| formula | space group | theory | density of states within about 0.4 eV of the Fermi level [states/eV per atom] |
|---|---|---|---|
| Pd9In2Sb | P4/mmm | MS1 | 0.604 |